homogeneous gas-phase protolytic reaction between SnCl2 and HI producing SnClI and HCl; r2SCAN-D4//ωB97X-D3(BJ) (remark: the same calculation in ωB97M-V missed its lab check on activation energies; the saddle lies below the separated products); activation enthalpy ΔH‡ at 298 K for the singlet pathway from isolated reactants: -30.1 kJ mol⁻¹